{"compound": "In on Hf's site near the interface of amorphous HfO2 on amorphous InGa3Zn2O8", "system": "0.4 Å into the amorphous HfO2 from interface 1, at a site bonded to 6 O", "method": "r²SCAN", "remark": "one site in one model; shallow levels aren't counted", "thermodynamically stable charge state with EF at the valence band maximum of amorphous InGa3Zn2O8 [e]": 1, "defect charge state with the Fermi level at the conduction band edge of amorphous InGa3Zn2O8 [e]": -1}